{"formula": "Pt2GeSi", "sg": "Pmc21", "case": "(010) surface, 18.0 Å film", "xc": "GGA-PBE", "calculated energy gap [eV]": 0.00}
{"formula": "Ta₂CS", "sg": "R3̄m", "xc": "GGA-PBEsol", "V/N [A^3/atom]": 13.5}
{"formula": "InGa2Al2As5", "sg": "Imm2", "xc": "LDA", "bulk modulus [GPa]": 72}
{"formula": "AlIn₄GaTe₃Se₃", "case": "2D slab", "xc": "LDA", "remark": "doubtful", "electron affinity (EA) [eV]": 4.34}
{"formula": "indium aluminum gallium oxide (InAlGa₂O₆)", "sg": "Cm", "case": "neutral missing O atom (VO) (site 2 of 6), supercell size: 30 atoms, reference: pure elements", "xc": "r²SCAN", "remark": "doubtful: it includes the strain energy of another functional's geometry", "energy of formation [eV]": 3.33}
{"formula": "MgZnO2", "sg": "Amm2", "case": "Ga substituting for Zn (site 3 of 3), 1 in 6", "xc": "GGA-PBEsol", "substitution energy [eV]": 0.93}
{"formula": "TaNbAsP", "sg": "Imm2", "case": "(010) surface, 6.8 Å film", "xc": "LDA", "density of states within about 0.2 eV of the Fermi energy [states/eV per atom]": 0.645}
{"formula": "GaAl3P2As2", "sg": "Pm", "case": "neutral As-on-P antisite (next to 3 Al and 1 Ga), 32-atom cell, from the pure elements", "xc": "r²SCAN", "remark": "doubtful: it includes the strain energy of another functional's geometry", "energy of formation [eV]": 0.17}
{"formula": "manganese tin chloride (MnSnCl₆)", "sg": "R3", "xc": "GGA-PBE", "max. atomic spin moment ms [μ_B]": 4.351}
{"formula": "In4AlAs5", "sg": "I-4m2", "case": "Mg substituting for In (site 1 of 2), 12.5% Mg", "xc": "GGA-PBEsol", "lattice constant a [Å]": 4.205, "lattice constant c [Å]": 30.43, "mean dopant–neighbour distance over the 4 closest atoms [Å]": 2.605, "relative change in volume per atom [%]": -0.643}
{"formula": "hcp Mg", "sg": "P63/mmc", "case": "(0001) surface, 12.8 Å film", "xc": "GGA-PBE", "remark": "doubtful: it includes the strain energy of another functional's geometry", "surface energy σ [J m-2]": 0.51, "observed": "Mg (P63/mmc): mean surface energy 0.79 J/m²"}
{"formula": "wurtzite AlP", "xc": "GGA-PBEsol", "lattice constant a [Å]": 3.861, "lattice constant c [Å]": 6.339}
{"formula": "MoAs", "case": "(001) film, about 10 Å thick, with Nb for the outermost Mo", "xc": "GGA-PBE", "mean nearest-neighbour distance [Å]": 2.522, "z_max − z_min of the atomic positions [Å]": 8.379, "substituent–host nearest-neighbor distance in the film [Å]": 2.476}
{"formula": "ordered Ga₀.₇₅Al₀.₂₅P", "sg": "Amm2", "xc": "GGA-PBEsol", "remark": "doubtful", "electron effective mass m* [m_0]": 0.41}
{"formula": "K2Li8TaNbO10", "sg": "P1", "xc": "SevenNet-0 (machine-learned potential)", "polycrystalline shear wave velocity [km s⁻¹]": 3.206, "Debye characteristic temperature from elastic data [K]": 470.8}
{"formula": "intermetallic RbHg₂", "sg": "Imma", "case": "(100) surface, 8.0 Å slab", "xc": "GGA-PBE", "surface energy σ [J m-2]": 0.44}